DFT results

1. amorphous InGaZnO4 with 6.9 OH per nm², reaction O-H* + O-AlMeCl* → (O)2AlCl* + CH4 (later ligand exchange; following O-H* + AlMe2Cl → O-AlMeCl* + CH4; the grafted Al is bonded to one O and one OH of the surface), 1.16 nm² cell: transition-state theory on HSE06-D3(BJ)//r2SCAN+rVV10 (remark: r2SCAN+rVV10 missed its lab check on barriers; one patch of a glass that a learned potential made) log10(k/s⁻¹) at 100 °C -3.2, log10(k/s⁻¹) at 200 °C 0.3, log10(k/s⁻¹) at 300 °C 2.6, log10(k/s⁻¹) at 400 °C 4.3
2. α-cristobalite SiO2(101) with 4.9 single silanols per nm², band of the O-H stretch of OH bonded to Hf (the lower in wavenumber of 2 such; one mode per cell) at the reacting site after the step Hf-O-H* + SiCl4 → Hf-O-SiCl3* + HCl (earlier: HfCl4 binds at O-H and loses Cl as HCl, then H2O replaces the grafted group's Cl with OH, releasing HCl (three times)), 1.6 nm² cell: r2SCAN+rVV10 (remark: not checked against measurements; the product may have lower forms) absolute IR intensity A per cell (E-field perpendicular to the surface) 17 km/mol